DFT results

Task: estimate the r2SCAN + one-dimensional multiphonon theory with HSE06 coupling result for C at an interstitial site (C_i) in alpha-Al2O3 (spin magnetic moments of 1 and 0 μB in charge states +1 and 0, respectively, metastable in charge state +1) (remark: one charge is never the lowest (negative U); depends on where the coupling is taken; such values missed their lab check badly, and real capture can be far faster).
Answer: direct multiphonon hole capture cross-section at 300 K, charge state 0 7.4e-20 cm²

Q: What does scalar-relativistic PBE0 give for a neutral Ar atom interacting with a neutral Kr atom in vacuum (b = 0 trajectory on the lowest electronic state found, as a function of relative translational energy) (remark: the same calculation in r2SCAN missed its lab check on noble gases' repulsion below 80 eV)?
A: The turning-point distance for a collision energy of 1 eV is 2.548 Å, the turning-point distance for a collision energy of 3 eV is 2.222 Å, the turning-point distance for a collision energy of 10 eV is 1.839 Å, the turning-point distance for a collision energy of 30 eV is 1.462 Å, the turning-point distance for a collision energy of 100 eV is 1.082 Å and the turning-point distance for a collision energy of 300 eV is 0.795 Å.